DFT results

Calculations on tetragonal Zr₃WO₈ (space group P4̄m2) with PBEsol yield an average DOS within approximately ±0.4 eV of the Fermi level of 0.298 states/eV per atom.
Calculations on a neutral C interstitial defect in tetragonal BaPtSi₃ (space group I4mm) (25-atom cell) with r²SCAN+rVV10 yield an average DOS within approximately ±0.4 eV of the Fermi level of 0.313 states/eV per atom.